Computed values

| compound | space group | case | theory | remark | A_iso(⁶⁹Ga) [MHz] | b(⁶⁹Ga) (axial hf term, A∥ = a + 2b) [MHz] |
|---|---|---|---|---|---|---|
| wurtzite GaN | P63mc | Na on Ga's site, charge 0, spin 1, about Cs symmetry, nucleus: Ga with 4 N at 1.93 to 1.94 Å, 1.94 Å from the atom with the most spin, mean of 2 alike, the higher in isotropic coupling's size of 2 such | r2SCAN on HSE06 geometries | the isotropic part lacks core polarization; in a test radical the isotropic part was over 25% off the all-electron value | -50.6 | 0.78 |